Calculated properties

Compound  Symmetry  Theory  Cell volume per atom [Å^3/atom]
Ag3CuPt8  P-4m2  EAM (force field)  16